Simulation summary

[r2SCAN meta-GGA] Ba4In6O13 (space group Iba2): density = 6.61 g/cm³, energy above competing phases = 32 meV/atom, cohesive energy = 4.78 eV/atom
[r²SCAN+rVV10] La4ZnTe3 (space group Pm-3m): density = 6.29 g/cm³, energy above competing phases = 34 meV/atom, cohesive energy = 4.69 eV/atom, states at Fermi level = 0.59 per eV per atom
[DFT (PBEsol)] Ti3V2Ge3 (space group P6_3/mcm): density = 6.54 g/cm³, energy above competing phases = -20 meV/atom, states at Fermi level = 0.81 per eV per atom
[r²SCAN+rVV10] TaIr5 (space group Cmmm): density = 21.75 g/cm³, energy above competing phases = 42 meV/atom, cohesive energy = 8.18 eV/atom, states at Fermi level = 0.54 per eV per atom
[r2SCAN meta-GGA] Mn7Co (space group Im-3m): density = 6.61 g/cm³, energy above competing phases = 66 meV/atom, cohesive energy = 3.44 eV/atom, states at Fermi level = 0.85 per eV per atom
[r2SCAN meta-GGA] Sr3Zn2As4 (space group C2/m): density = 5.12 g/cm³, energy above competing phases = 1 meV/atom, cohesive energy = 3.23 eV/atom, states at Fermi level = 0.10 per eV per atom
[r2SCAN meta-GGA] Ruddlesden–Popper Sr3Rh2O7: density = 6.15 g/cm³, energy above competing phases = 10 meV/atom, cohesive energy = 5.07 eV/atom, states at Fermi level = 0.37 per eV per atom
[r²SCAN+rVV10] Zn2Cr5(PO4)6 (space group P-1): density = 4.00 g/cm³, energy above competing phases = 7 meV/atom, cohesive energy = 5.40 eV/atom
[r²SCAN+rVV10] CsLa3Te4 (space group P6_3/mmc): density = 5.80 g/cm³, energy above competing phases = 6 meV/atom, cohesive energy = 4.73 eV/atom, states at Fermi level = 0.46 per eV per atom
[r²SCAN+rVV10] Hf2CuGe4 (space group Cmcm): density = 10.15 g/cm³, energy above competing phases = -7 meV/atom, cohesive energy = 5.33 eV/atom, states at Fermi level = 0.25 per eV per atom
[r2SCAN meta-GGA] Sc2RuSi2 (space group C2/m): density = 4.79 g/cm³, energy above competing phases = 2 meV/atom, cohesive energy = 5.67 eV/atom, states at Fermi level = 0.55 per eV per atom
[r2SCAN meta-GGA] MgZn2Te3 (space group Cmc21): density = 4.91 g/cm³, energy above competing phases = 14 meV/atom, cohesive energy = 2.63 eV/atom